Calculated properties

m-HfO$_2$, Se on the O site, Wyckoff position 4e, coordinated by 3 Hf and 1 O at an average distance of 2.19 Å by DD-RSH-CAM -> minimum Se–Hf interatomic distance in charge state 0 2.45 Å, Se displacement from the ideal lattice site, charge state 0 0.84 Å, minimum Se–Hf interatomic distance in charge state -2 2.43 Å, Se displacement from the ideal lattice site, charge state -2 1.21 Å